bare monoclinic-phase HfO<sub>2</sub> (-111) substrate, surface Hf atom (bonded to 6 O, and to F of the adsorbate; 0.8 Å below the adsorbate-free surface's top heavy atom) beside intact adsorbed MoF6, coverage = 0.76/nm2 by PBEsol ΔSCF on r²SCAN+rVV10 geometries (remark: its lab check passed, but had no case like this; its calibration, in a metal, may not carry over; at best metastable, as a reacted form is lower; less sure for a transition metal in a compound) -> core-level Hf 4f7/2 binding energy (from the vacuum level of the adsorbate-free surface, calibrated to one measured line) 21.20 eV
α-cristobalite SiO2(101) with 4.9 single silanols per nm², Hf atom (in C9H24HfN3O3; bonded to 3 N, and to 2 O of the surface) of the adsorbed product of the step O-Hf(NEtMe)3* + O3 → O-Hf(NEtMe)2(NMeCHMe-OOOH)* (earlier: Hf(NEtMe)4 binds at O-H and loses NEtMe as HNEtMe), coverage 0.61 per nm² by PBEsol ΔSCF on r²SCAN+rVV10 geometries (remark: its lab check passed, but had no case like this; its calibration, in a metal, may not carry over; the product may have lower forms; less sure for a transition metal in a compound) -> core-level Hf 4f7/2 binding energy (from the vacuum level of the adsorbate-free surface, calibrated to one measured line) 20.65 eV